1. Si hop along Si⁰–Si³⁺–O (entry 17, d(Si–Si) = 2.34 Å, ∠Si–O–Si = 129°) in model H of the SiO2/Si(110) interface at a strain of -3.0%: hybrid DFT (HSE06) form. energy w.r.t. the atom in c-Si 4.04 eV, net energy change on hopping -0.350 eV, migration barrier Em 2.14 eV
2. Cu Σ3(112) with substitutional Si at the compressed GB site: PET-MAD (a learned potential) average segregation energy per defect 0.0305 eV, grain boundary excess energy 0.687 J/m^2, excess volume per unit area 0.921 angstrom
3. 4-fold supercell of the Σ5(210) grain boundary in cobalt with nitrogen replacing the host atom at the small-volume site: PET-OMATPES (a learned potential) average segregation energy per defect 0.103 eV, grain boundary excess energy 1.53 J/m^2, excess volume per unit area 0.339 angstrom
4. Ge hopping along Si⁰-Si³⁺-O at a Si(110)/SiO2 interface, model G (entry 7: Si-Si 2.42 Å, Si-O-Si 128°) at -4.0% strain: PET-MAD (a learned potential) form. energy w.r.t. the atom in c-Si 2.88 eV, net energy change on hopping 0.454 eV
5. O2 on Re(0001) precovered with 3/4 ML O under -4.5% strain: PET-MAD (a learned potential) dissociation barrier of O2 0.00 eV, energy change on dissociative chemisorption of O2 -7.03 eV
6. O/Ni(1 ML)/Cu/Ni(111) system: PET-MAD (a learned potential) Ead of O at 1/4 ML coverage -3.71 eV, energy of adsorption of additional oxygen from 1/4 up to 1/2 monolayer coverage -2.57 eV, differential O adsorption energy from 1/2 to 1 ML -0.792 eV, ν⊥(O) at 1/4 ML 552 1/cm
7. -3%-strained scandium (0001) surface with adsorbed O atoms: PET-MAD (a learned potential) Ead of O at 1/4 ML coverage -7.51 eV, energy of adsorption of additional oxygen from 1/4 up to 1/2 monolayer coverage -7.14 eV, differential O adsorption energy from 1/2 to 1 ML -7.14 eV, ν⊥(O) at 1/4 ML 414 1/cm
8. S in a void of the film (site 1, with 6 Si as neighbours) at a contact of amorphous Ti0.50Si0.50 on Si, wide sample 9: r2SCAN (VASP, relaxed) segregation energy with respect to a bulk site -1.57 eV, electron barrier height shift -0.085 eV, added volume ΔV from the dopant 5.60 Å^3
9. Al hopping along Si⁰-Si²⁺-O at a Si(001)/SiO2 interface, model A (entry 55: Si-Si 2.37 Å, Si-O-Si 148°): PET-MAD (a learned potential) form. energy w.r.t. the atom in c-Si 2.79 eV, net energy change on hopping -1.70 eV
10. O2 on Nb(110), with oxygen at 1/4 ML: PET-MAD (a learned potential) dissociation barrier of O2 0.00 eV, energy change on dissociative chemisorption of O2 -11.4 eV
11. -2%-strained palladium (111) surface with adsorbed O atoms: PET-MAD (a learned potential) Ead of O at 1/4 ML coverage -2.12 eV, energy of adsorption of additional oxygen from 1/4 up to 1/2 monolayer coverage -1.37 eV, differential O adsorption energy from 1/2 to 1 ML 0.114 eV, ν⊥(O) at 1/4 ML 483 1/cm
12. interstitial carbon occupying a film void with no near neighbours (site 1) in model 17 of the amorphous Ti0.50(Si,Ge)0.50-on-Si0.5Ge0.5 contact: PET-MAD (a learned potential, unrelaxed) segregation energy with respect to a bulk site 2.56 eV